Relaxed structures from a DFT study of these cases:
- Si2H6 adsorbed on Ge(100)-(2×1), with one H on each dimer atom
- the reaction Ge-H* + Si2H6 → Ge-SiH2(SiH3)* + H2 on Ge(100)-(2×1), with one H on each dimer atom
- the reaction Si2H6 → SiH2(SiH3)* + H* on Ge(100)-(2×1), with one H on each dimer atom
- the reaction Ge-H* + Si2H6 → Ge-SiH3* + SiH4 on Ge(100)-(2×1), with one H on each dimer atom
- the reaction Si2H6 → SiH3* + SiH3* on Ge(100)-(2×1), with one H on each dimer atom

They can include metastable forms and reference structures, such as a clean host or a free molecule. Learned potentials proposed many of the starting structures, and made any amorphous part.

A slab (Ge56H26Si), relaxed in r2SCAN+rVV10 with the first 32 atoms held:
83
Lattice="11.3135 0 0 0 11.3135 0 0 0 30" pbc="T T F"
H 3.677 0.848 6.007
H 9.331 0.846 6
H 4.808 1.98 6.007
H 10.467 1.982 6
H 0.846 3.674 6
H 6.505 3.677 6.007
H 1.982 4.811 6
H 7.637 4.808 6.007
H 3.674 6.503 6
H 9.334 6.505 6.007
H 4.811 7.639 6
H 10.465 7.637 6.007
H 0.848 9.334 6.007
H 6.503 9.331 6
H 1.98 10.465 6.007
H 7.639 10.467 6
Ge 2.828 0 6.937
Ge 8.485 0 6.937
Ge 0 2.828 6.937
Ge 5.657 2.828 6.937
Ge 2.828 5.657 6.937
Ge 8.485 5.657 6.937
Ge 0 8.485 6.937
Ge 5.657 8.485 6.937
Ge 1.414 1.414 8.352
Ge 7.071 1.414 8.352
Ge 4.243 4.243 8.352
Ge 9.899 4.243 8.352
Ge 1.414 7.071 8.352
Ge 7.071 7.071 8.352
Ge 4.243 9.899 8.352
Ge 9.899 9.899 8.352
Ge 11.292 0.021 9.759
Ge 8.507 2.805 9.757
Ge 2.806 2.852 9.76
Ge 0.021 5.635 9.758
Ge 5.635 5.679 9.758
Ge 2.851 8.461 9.757
Ge 8.464 8.507 9.76
Ge 5.678 11.292 9.758
Ge 4.243 1.415 11.087
Ge 7.072 4.24 11.085
Ge 9.898 7.071 11.084
Ge 1.415 9.897 11.085
Ge 9.899 1.415 11.255
Ge 1.412 4.244 11.255
Ge 4.244 7.073 11.255
Ge 7.07 9.9 11.255
Ge 2.829 0 12.448
Ge 8.488 5.653 12.447
Ge 0.001 8.484 12.446
Ge 5.658 2.829 12.45
Ge 8.483 0.001 12.717
Ge 11.311 2.829 12.716
Ge 2.828 5.658 12.715
Ge 5.657 8.487 12.717
Ge 1.495 1.332 14.004
Ge 6.988 1.497 14.011
Ge 4.324 4.162 14.006
Ge 9.813 4.323 14.01
Ge 7.16 6.991 14.001
Ge 1.331 7.155 14.007
Ge 9.98 9.81 14
Ge 4.161 9.982 14.011
Ge 5.121 0.535 15.271
Ge 3.356 2.3 15.266
Ge 7.95 3.362 15.273
Ge 6.187 5.131 15.265
Ge 10.776 6.193 15.264
Ge 9.008 7.962 15.286
Ge 2.295 9.02 15.269
Ge 0.527 10.783 15.262
H 5.487 0.167 16.719
H 2.981 2.676 16.71
H 8.322 2.989 16.718
H 5.806 5.507 16.707
H 11.151 5.818 16.71
H 2.664 8.646 16.715
H 0.151 11.163 16.704
H 7.367 9.632 17.449
Si 8.405 8.57 17.498
H 7.864 7.396 18.228
H 9.592 9.09 18.223

A slab (Ge56H26Si), relaxed in r2SCAN+rVV10 with the first 32 atoms held:
83
Lattice="11.3135 0 0 0 11.3135 0 0 0 30" pbc="T T F"
H 3.677 0.848 6.007
H 9.331 0.846 6
H 4.808 1.98 6.007
H 10.467 1.982 6
H 0.846 3.674 6
H 6.505 3.677 6.007
H 1.982 4.811 6
H 7.637 4.808 6.007
H 3.674 6.503 6
H 9.334 6.505 6.007
H 4.811 7.639 6
H 10.465 7.637 6.007
H 0.848 9.334 6.007
H 6.503 9.331 6
H 1.98 10.465 6.007
H 7.639 10.467 6
Ge 2.828 0 6.937
Ge 8.485 0 6.937
Ge 0 2.828 6.937
Ge 5.657 2.828 6.937
Ge 2.828 5.657 6.937
Ge 8.485 5.657 6.937
Ge 0 8.485 6.937
Ge 5.657 8.485 6.937
Ge 1.414 1.414 8.352
Ge 7.071 1.414 8.352
Ge 4.243 4.243 8.352
Ge 9.899 4.243 8.352
Ge 1.414 7.071 8.352
Ge 7.071 7.071 8.352
Ge 4.243 9.899 8.352
Ge 9.899 9.899 8.352
Ge 11.291 0.022 9.758
Ge 8.507 2.806 9.758
Ge 2.806 2.851 9.758
Ge 0.022 5.635 9.757
Ge 5.635 5.679 9.759
Ge 2.852 8.463 9.757
Ge 8.462 8.508 9.759
Ge 5.679 11.292 9.758
Ge 4.242 1.415 11.084
Ge 7.071 4.241 11.083
Ge 9.899 7.071 11.083
Ge 1.416 9.9 11.081
Ge 9.898 1.413 11.255
Ge 1.413 4.243 11.254
Ge 4.242 7.071 11.254
Ge 7.07 9.901 11.254
Ge 2.827 0.001 12.445
Ge 5.658 2.827 12.446
Ge 8.485 5.657 12.443
Ge 0.005 8.483 12.44
Ge 8.484 -0.001 12.717
Ge 11.312 2.829 12.713
Ge 2.827 5.657 12.713
Ge 5.656 8.487 12.713
Ge 1.494 1.331 14.002
Ge 6.988 1.497 14.008
Ge 4.325 4.161 14
Ge 9.814 4.326 14.002
Ge 7.158 6.993 13.999
Ge 1.332 7.156 14.003
Ge 9.983 9.808 13.995
Ge 4.158 9.984 14.003
Ge 5.121 0.534 15.263
Ge 3.357 2.3 15.259
Ge 7.95 3.366 15.263
Ge 6.186 5.132 15.259
Ge 10.776 6.193 15.256
Ge 9.01 7.961 15.282
Ge 2.297 9.018 15.263
Ge 0.528 10.78 15.259
H 5.49 0.158 16.708
H 2.98 2.678 16.702
H 8.328 2.997 16.708
H 5.803 5.504 16.701
H 11.153 5.817 16.702
H 2.679 8.638 16.705
H 0.149 11.162 16.701
Si 8.435 8.566 17.503
H 7.597 9.793 17.488
H 7.67 7.468 18.148
H 9.665 8.827 18.292

A slab (Ge56H30Si2), relaxed in r2SCAN+rVV10 with the first 32 atoms held:
88
Lattice="11.3135 0 0 0 11.3135 0 0 0 30" pbc="T T F"
H 3.677 0.848 6.007
H 9.331 0.846 6
H 4.808 1.98 6.007
H 10.467 1.982 6
H 0.846 3.674 6
H 6.505 3.677 6.007
H 1.982 4.811 6
H 7.637 4.808 6.007
H 3.674 6.503 6
H 9.334 6.505 6.007
H 4.811 7.639 6
H 10.465 7.637 6.007
H 0.848 9.334 6.007
H 6.503 9.331 6
H 1.98 10.465 6.007
H 7.639 10.467 6
Ge 2.828 0 6.937
Ge 8.485 0 6.937
Ge 0 2.828 6.937
Ge 5.657 2.828 6.937
Ge 2.828 5.657 6.937
Ge 8.485 5.657 6.937
Ge 0 8.485 6.937
Ge 5.657 8.485 6.937
Ge 1.414 1.414 8.352
Ge 7.071 1.414 8.352
Ge 4.243 4.243 8.352
Ge 9.899 4.243 8.352
Ge 1.414 7.071 8.352
Ge 7.071 7.071 8.352
Ge 4.243 9.899 8.352
Ge 9.899 9.899 8.352
Ge 8.51 2.801 9.746
Ge 5.615 5.691 9.75
Ge 8.497 8.491 9.74
Ge 11.299 0.016 9.757
Ge 2.81 2.842 9.799
Ge 0.03 5.639 9.766
Ge 2.843 8.463 9.758
Ge 5.656 11.304 9.751
Ge 7.047 4.234 11.036
Ge 9.917 7.069 11.108
Ge 1.39 9.868 11.101
Ge 4.202 1.351 11.159
Ge 9.917 1.419 11.235
Ge 7.103 9.913 11.155
Ge 1.434 4.293 11.296
Ge 4.239 7.096 11.26
Ge 5.622 2.856 12.421
Ge 8.479 5.614 12.394
Ge 11.284 8.519 12.514
Ge 8.444 0.024 12.638
Ge 5.734 8.515 12.603
Ge 2.77 11.208 12.561
Ge 0.028 2.819 12.697
Ge 2.826 5.753 12.811
Ge 7.01 1.555 13.932
Ge 9.802 4.276 13.943
Ge 7.138 6.96 13.91
Ge 4.317 4.178 14.02
Ge 9.861 9.867 13.982
Ge 4.327 9.951 14.015
Ge 1.48 1.326 14.053
Ge 1.257 7.237 14.165
Ge 5.205 0.588 15.194
Ge 7.97 3.356 15.227
Ge 6.216 5.118 15.235
Ge 10.674 6.129 15.212
Ge 8.944 7.93 15.203
Ge 3.383 2.288 15.264
Ge 0.215 11.012 15.35
H 3.951 7.208 15.924
Si 4.508 8.585 15.946
H 5.994 8.492 16.004
Ge 1.211 8.895 16.083
H 11.101 8.404 16.49
H 5.604 0.209 16.632
H 10.882 0.328 16.6
H 8.525 8.279 16.641
H 3.038 2.64 16.721
H 8.356 2.951 16.659
H 5.89 5.53 16.681
H 10.995 5.757 16.672
H 4.119 9.301 17.182
Si 1.981 8.729 18.347
H 2.866 7.559 18.563
H 2.658 9.968 18.8
H 0.741 8.545 19.146
